Computed values

| formula | case | method | remark | result |
|---|---|---|---|---|
| aminated monoclinic HfO2(001), with 3.8 bridging NH2 and 3.8 bridging OH per nm², then modified (added HCl: 5.7 per nm²) | recoil ejection of Cl from the surface, kick along the outward normal to the Cl atom, which has no covalent bonds to the surface and lies 0.08 Å below the highest atom, 1.06 nm² cell at 0 K, one trajectory after a recoil of 1.248 eV, the departing fragment being the kicked atoms with any ligands that hung on them, less any that have broken away | r2SCAN molecular dynamics | may be off, as the trajectory didn't conserve energy well | kinetic energy associated with the fragment's normal velocity at 221.8 fs 0.22 eV |
| (110) surface of tungsten, initially bare, with 3.5 hydrogen atoms added per square nanometer | recoil ejection of WH from the surface, WH kicked as a unit along the outward surface normal, shared ligands included, 10 W-W and 2 H-W surface bonds, W 1.06 Å below the topmost atom, 0.85 nm² supercell, T = 0 K, one 10.88 eV recoil trajectory, fragment taken as the kicked atoms with whatever ligands clung to them, less any lost | r2SCAN molecular dynamics | - | kinetic energy associated with the fragment's normal velocity at 174.62 fs 0.91 eV; kinetic energy associated with the fragment's normal velocity at 234.34 fs 0.54 eV; kinetic energy associated with the fragment's normal velocity at 305.45 fs 0.35 eV |